r2SCAN molecular dynamics gives a recoiling Hf atom in hafnium dioxide (monoclinic baddeleyite structure, axes a < b < c, β = 99°, bonded to 7 O, 192-atom cell at 0 K, kicked along [-0.6 -0.44 1], 25° from pointing at a bonded neighbour, on a line that passes 0.9 Å from the O atom 2.0 Å ahead) (remark: this method missed its lab check in oxides; may be off, as a trajectory didn't conserve energy well; the damage lies in a narrow window, as a stronger kick left none; from the kinematics of one head-on collision with a free atom) a kinematic threshold energy Eth of incident Xe ions for any lasting lattice damage of 16.8 eV and an E_min of electrons to transfer Ed (any surviving defect) of 764 keV.